[MS2] In₃Al₂GaP₃As₃(010) surface [Cm, monoclinic], 6.1 Å thick: EA = 4.75 eV
[GGA-PBEsol] Ga₃PAs₂(101̄0) surface [P6₃mc, hexagonal], 10.2 Å thick: ionization potential (IP) = 4.93 eV
[SevenNet-0+D3(BJ) (machine-learned potential)] Y₃In₃Al₂N₈ [Cm, monoclinic]: formation energy from the elements = -0.89 eV/atom
[r²SCAN] AgPtCu [P3m1, trigonal]: density of electronic states g(E) within roughly 0.4 eV on either side of the Fermi level = 0.345 states/eV per atom
[r²SCAN] Y₂Sc₂InN₅ [R3̄m, rhombohedral]: lattice parameter a = 3.338 angstrom, unit cell dimension c = 40.30 angstrom
[r²SCAN] chalcopyrite AgInSe2 [I-42d], (110) surface, 6.4 Å film: ionization potential (IP) = 5.91 eV
[SCAN] BiGaCS [R3m, rhombohedral]: calculated band gap E_g = 1.41 eV
[PBEsol+D3(BJ)] ordered In₀.₇₅Ga₀.₂₅N(010) surface [Cm, monoclinic], 5.2 Å thick (remark: doubtful: it includes the strain energy of another functional's geometry): surface formation energy = 1.80 J m⁻²
[SevenNet-0 (machine-learned potential)] Zr₂NbN₃(101̄0) surface [P3̄m1, trigonal], 5.5 Å thick: surface formation energy = 1.83 J m⁻²
[GGA-PBEsol] Ag2Cu3Se4 [P-43m], Li substituting for Ag (site 1 of 2), 1 in 8: lattice parameter a = 5.707 angstrom, mean distance between the dopant and its 4 nearest neighbours = 2.339 angstrom, relative change in volume per atom = -1.691 %
[r²SCAN] WTiO₄(100) surface [I4̄m2, tetragonal], 7.8 Å thick: work function Φ = 3.73 eV
[HSE] zinc-blende aluminum antimonide(110) surface, 8.7 Å thick: ionization potential (IP) = 5.31 eV; vs measured: ionisation energy 5.15 eV (single crystal, (110) face, photoelectric threshold)